Calculated properties

r2SCAN gives Ni_{i} in ordered In0.5Al0.5P in P-4m2 a d_NN(Ni–P) at q = +2 of 2.31 Å.